Calculated properties

compound	space group	case	functional	remark	result
indium aluminum arsenide (InAl$_{2}$As$_{3}$)	I$\bar{4}$m2	-	HSE06	-	average volume per atom 24.6 Å³ per atom
indium aluminum nitride (InAl$_{2}$N$_{3}$)	P3m1	+1.5% uniaxial strain along [0001]	MACE-MPA-0 (machine-learned potential)	-	strain energy 2.923 meV atom⁻¹; uniaxial stress (tension positive) 5.142 GPa
CsBi2F7	Cmmm	-	r2SCAN0	-	theoretical minimum vertical band gap 5.931 eV
Ba2LaNbO6	C2/m	-	AM05	without LO-TO splitting	highest optical phonon frequency at Γ 756 cm-1